DFT results

MS-B86bl run on BiSbNb2O8 (space group I-4) (remark: doubtful: the cell and its end members may not have kept one structure) finished: ΔE_mix vs. I41/a BiNbO₄ and I41/a SbNbO₄ = 2.499 meV/atom